Computed values

ScInAl2N4 in R3m | PBEsol on HSE06 bands + spin-orbit coupling | in-plane (ab) hole mobility at 300 K 40.46 cm²/Vs | hole mobility μh along [001] at 300 K 188.5 cm²/Vs | mean mobility of holes parallel to the strained plane at 300 K 40.46 cm²/Vs | component of the hole mobility tensor normal to the strained plane at 300 K 188.5 cm²/Vs
Cu5NiSn3Sb3 (copper nickel tin antimonide) in R3, No. 146 | TPSS (remark: doubtful: it includes the strain energy of another functional's geometry) | ΔHf -0.1 eV per atom
Na2LaScSeS3 in Pm | DFT (PBEsol) | harmonic average of the effective mass of holes over crystal directions 0.607 m_e | polycrystalline shear modulus in the Voigt-Reuss-Hill approximation 27.68 GPa | Hill Young's modulus EH 69.00 GPa | ν_VRH 0.246 | longitudinal sound velocity vl (polycrystalline) 4.743 km s⁻¹
Zn2As2O7 in C2/m, on the lattice of Mn2As2O7 | PET-OMat-S (machine-learned potential) | lowest zone-centre optic mode frequency (negative when imaginary) -87.97 cm⁻¹
fcc ruthenium metal | PET-OMAD-S (machine-learned potential) | polycrystalline shear modulus in the Voigt-Reuss-Hill approximation 204.7 GPa | Hill Young's modulus EH 508.0 GPa | elastic stiffness constant C11 545.4 GPa | elastic stiffness constant C12 217.6 GPa | elastic stiffness constant C44 237.5 GPa | highest Gamma-point phonon wavenumber of the calculated cell 156.2 cm⁻¹ [lab value: Ru (P63/mmc): shear modulus = 172.6 GPa, Young's modulus = 430 GPa]
CdHgZn2Te4 (cadmium mercury zinc telluride) in I-4, No. 82 | HSE06 hybrid DFT | conduction-band effective mass 0.09 m_e
BiIn2LaTe6 (bismuth indium lanthanum telluride) in Cm, No. 8 | optB88-vdW (remark: doubtful) | harmonic average of the effective mass of holes over crystal directions 0.380 m_e
YHBr2 in P6_3/mmc, No. 194, +2.4% biaxial strain parallel to (0001) | r²SCAN+D3(BJ) | perpendicular strain ε⊥ along the (0001) normal -1.122 %
CsLaO2 (cesium lanthanum oxide) in P6_3/mmc, No. 194 | HSE06 hybrid DFT | lowest zone-centre optic mode frequency (negative when imaginary) 31.96 cm⁻¹
In2B5P3As4 in R3m, No. 160 | r2SCAN meta-GGA | ΔHf 0.0 eV per atom
AgIr7 intermetallic in P4/mmm, No. 123 | HSE06 hybrid DFT | cell volume per atom 14 A^3/atom
Al5Bi2AsSb2 in R3m, No. 160 | PET-OMAD-S (machine-learned potential) | elastic stiffness constant C44 23.77 GPa | ν_VRH 0.267 | longitudinal sound velocity vl (polycrystalline) 4.061 km s⁻¹ | isotropic aggregate VS 2.291 km s⁻¹ | θD^el 247.3 K
CrMn2Ni in Fm-3m, +2.4% biaxial strain in the (001) plane | DFT (PBEsol) (remark: doubtful) | density 7.997 g/cm³ | mean distance to the closest neighbouring atom 2.461 Å | d_min(Mn–first shell) 2.461 Å | maximum distance from Mn to its first-shell neighbors 2.461 Å | perpendicular strain ε⊥ along the (001) normal -2.894 %
Nb2Ag intermetallic in I4/mcm, No. 140 | BEEF-vdW (remark: doubtful: the average over energy may be far from the value at the Fermi level itself, and can even change the other way) | DOS within ~0.2 eV of EF 1.305 states/eV per atom
CaInFeF6 (calcium indium iron fluoride) in P312, No. 149 | r²SCANh | magnetization M 0.6 μB per atom
Ir2AgZn3 in Cmmm | DFT (PBEsol) | ΔHf -0.1 eV per atom
CsY2TlS4 in P-6m2 | r2SCAN meta-GGA | ΔHf -2.0 eV per atom
TiTaSi (titanium tantalum silicide) in P4/nmm, No. 129 | r²SCAN+SOC | cell volume per atom 17 A^3/atom
Sc2GeTe in P63/mmc | revTPSS | DOS within ~0.2 eV of EF 0.219 states/eV per atom
MgN6 in Fddd | r²SCAN+D4+SOC (remark: doubtful: it relaxed to a cell whose proportions differ from the given one's by over 8%) | cell volume per atom 16 A^3/atom
dimanganese phosphide (Mn2P) in I4/mcm, No. 140 | r2SCAN meta-GGA | density 7.369 g/cm³ | mean distance to the closest neighbouring atom 2.264 Å | unit-cell edge length a 5.139 Å | unit-cell parameter c 4.807 Å | average nearest-neighbor distance at the 10-coordinate P site 2.292 Å [lab value: Mn2P (P-62m): density = 6.33 g/cm³]
CdZnTe2 (cadmium zinc telluride) in Pmm2, No. 25, +2% biaxial strain parallel to (001) | HSE06 hybrid DFT | maximum distance from Te to its first-shell neighbors 2.836 Å | perpendicular strain ε⊥ along the (001) normal -2.373 %
LaRhBN in P4/nmm, No. 129 | optPBE-vdW | cell volume per atom 14 A^3/atom
TiMo2Ru intermetallic in I4/mmm, No. 139, lattice fixed to that of TiTa2Ru | DFT (PBEsol) | DOS within ~0.2 eV of EF 0.578 states/eV per atom
CaN6 (calcium nitride) in Fddd, No. 70 | B3LYP+SOC | calculated minimum direct band gap 5.069 eV
Li2TlCl3 (lithium thallium chloride) in Immm, No. 71 | BEEF-vdW | conduction-band effective mass 0.61 m_e
Na4Ta3NbO12 in Im-3m | SevenNet-0 (machine-learned potential) | longitudinal sound velocity vl (polycrystalline) 7.329 km s⁻¹ | isotropic aggregate VS 4.071 km s⁻¹ | θD^el 578.7 K
GaAlSe2 (gallium aluminum selenide) in Pnma, No. 62 | r2SCAN meta-GGA | cell volume per atom 25 A^3/atom
Si2Ge3C in Imm2, No. 44 | DFT (PBEsol) (remark: without LO-TO splitting) | highest optical phonon frequency at Γ 644 cm⁻¹
ScInSSe in R3m, No. 160 | DFT (PBEsol) | unit-cell edge length a 3.753 Å | unit-cell parameter c 22.61 Å | density 4.891 g/cm³ | mean distance to the closest neighbouring atom 2.732 Å
BeZnSn2As4 (beryllium zinc tin arsenide) in I-4, No. 82 | DFT (PBEsol) | conduction-band effective mass 0.04 m_e
Al2BP3 in I-4m2, +6.75% shear strain between [110] and [001] | DD-RSH-CAM | calculated minimum direct band gap 1.771 eV